Calculations on SnGeSi2O8 [P1, #1] with BLYP yield a formation energy of -1.99 eV/atom.

With rev-vdW-DF2, we obtain for ordered Hf0.5Ti0.5N (0 1 0) [Pmmn, #59] (t_film = 4.4 Å) a work function of 2.90 eV.

Calculations on 2-MnP4 (0 1 0) [P-1, #2] (t_film = 16.1 Å) with PBEsol (remark: doubtful) yield a mean distance to the nearest neighbour of 2.193 Å, a distance between the film's outermost nuclei of 14.37 Å and a shortest distance between two atoms of 2.118 Å.

Calculations on HfTi2N3 [P-3m1, #164] with PBE yield a density of states within about 0.2 eV of the Fermi level of 0.366 states/eV per atom, a shear modulus (Hill average) of 170.5 GPa, a Young's modulus (Hill average) of 420.3 GPa, an elastic constant C11 of 475.6 GPa, an elastic constant C12 of 129.6 GPa and an elastic constant C13 of 171.7 GPa.

Calculations on the neutral Ga_i defect in In3GaTe2Se2 [P3m1, #156] (relative to the pure elements, supercell of 32 atoms) with PBE+D3(BJ) yield a formation energy of 1.02 eV.

With PBEsol, we obtain for TiV3Mn4B4 [Amm2] (remark: doubtful: the cell and its end members may not have kept one structure) an energy of mixing from VMnB and TiMnB in the Fmmm structure of 2.030 meV/atom.

With PW91, we obtain for Hf2MoWO10 [Cm, #8] (remark: doubtful: the average over energy may be far from the value at the Fermi level itself, and can even change the other way) a density of states within about 0.4 eV of the Fermi level of 0.030 states/eV per atom.

With PBEsol+D3, we obtain for the In_Ge defect (site 3 of 4) in Ge2SiN4 [Pm, #6] (1-in-12 replacement) (remark: doubtful: the moment doesn't fit the electron count, so bands are partly filled on this k-mesh) a net spin moment of the cell of 0.702 μB and a largest spin moment on one atom of 0.189 μB.

With HSEsol, we obtain for the neutral v_S defect in WSTe [P-6m2, #187] (24-atom simulation cell) (remark: doubtful) a net spin moment of the cell of 0.481 μB and a largest spin moment on one atom of 0.080 μB.

With HSE06, we obtain for Al2NP [R3m, #160] a calculated gap between filled and empty levels of 0.145 eV.

With PBE, we obtain for the Ge_Sb defect in ilmenite-type KSbO3 (1-in-8 replacement) a calculated widest gap near the Fermi level of 2.494 eV and a calculated gap between filled and empty levels of 0.000 eV.

Calculations on TiNbO4 (1 0 0) [Cmmm, #65] (t_film = 9.9 Å) with MACE-MPA-0 (machine-learned potential) yield a surface energy of 0.64 J/m2.

With r2SCAN+D3(BJ), we obtain for Nb3WS3Se4Te [Cm, #8] a formation energy of -0.94 eV/atom.

Calculations on an isolated sheet of Sb8Se6Te5S with HSE06 (remark: doubtful) yield an electron affinity of 3.86 eV.

With PBE+D3, we obtain for a sheet of Janus SnSSe [P3m1] (2 layers) (remark: doubtful) an electron affinity of 5.09 eV.

With LDA, we obtain for P substituting for O (5-fold site) in ZrGeO4 [F222] (under +1.5% of biaxial strain in the (110) plane (on the ordered crystal's own axes), 5% P) a net spin moment of the cell of 1 μB and a largest spin moment on one atom of 0.095 μB.